Within GGA-PBEsol, a two-dimensional crystal of Bi2SnTe4 is found to have an ionisation energy of 5.19 eV.
A two-dimensional crystal of MoWS2Te2 (isotropic in-plane strain of +1.2%) was studied in GGA-PBEsol, where its ionisation energy equals 5.16 eV.
Within HSE, a two-dimensional crystal of WSe2 is found to have an ionisation energy of 5.46 eV.
Within GGA-PBE, a two-dimensional crystal of WS2 (in-plane uniaxial ε = +0.8%, ⊥ shortest lattice translation) is found to have an ionisation energy of 5.70 eV.
Within r²SCAN, a two-dimensional crystal of ZrSe2 (fixed PtSe2 cell) is found to have an ionisation energy of 5.73 eV.
A two-dimensional crystal of InSbSeTe2 was studied in GGA-PBE (remark: doubtful), where its ionisation energy equals 5.38 eV.
A sheet of InGaS2 was studied in r2SCAN+SOC (remark: doubtful), where its ionisation energy equals 6.39 eV.
Within GGA-PBEsol, a two-dimensional crystal of ZrHfS2Se2 (isotropic in-plane strain of +1%) is found to have an ionisation energy of 5.90 eV.
A sheet of MgTiO3 was studied in GGA-PBEsol, where its ionisation energy equals 5.19 eV.
A two-dimensional crystal of ZrHf4S10 (in-plane uniaxial ε = +3%, ⊥ shortest lattice translation) was studied in LAK, where its ionisation energy equals 6.74 eV.
Within optB88-vdW, a sheet of ZrMoS4 (+1.2% biaxial strain in its plane) is found to have an ionisation energy of 6.28 eV.
Within GGA-PBEsol, a two-dimensional crystal of GaIn3Se3S (isotropic in-plane strain of +2.4%) (remark: doubtful) is found to have an ionisation energy of 5.84 eV.
A two-dimensional crystal of In2Sb2STe5 was studied in r2SCAN+D3(BJ) (remark: doubtful), where its ionisation energy equals 5.59 eV.
A two-dimensional crystal of SnS2 was studied in GGA-PBEsol, where its ionisation energy equals 6.73 eV.
Within GGA-PBE, a two-dimensional crystal of Sn2SSe (fixed Ge2SSe cell) (remark: doubtful: it relaxed to a cell whose proportions differ from the given one's by over 8%) is found to have an ionisation energy of 4.18 eV.
A two-dimensional crystal of V2O5 (εxx = +3%, other strain components zero, x ∥ shortest lattice vector) was studied in GGA-PBE, where its ionisation energy equals 8.67 eV.